Computed values

We ran r2SCAN on Ruddlesden-Popper Ba$_{2}$SnO$_{4}$ (+1% uniaxial strain along [110]) and found that its lowest zone-center optical phonon frequency (negative if imaginary) is 86.92 1/cm, its direction-averaged optical dielectric constant is 3.992 and its directionally averaged long-wavelength refractive index is 1.998.
We ran PBEsol on orthorhombic W$_{2}$IrPt (space group Cmmm) and found that its volume per atom is 15 A^3/atom.
When tetragonal RbCdP (space group P4/nmm) is calculated with mBJ, the electron effective mass m* is 0.31 m_e.
When monoclinic AuPt$_{2}$ (space group C2/m) (on the lattice of AuCu2) is calculated with PBEsol (remark: doubtful), the ⟨d$_{NN}$⟩ is 2.597 angstrom and the average of the 12 shortest interatomic distances from the Pt site is 2.662 angstrom.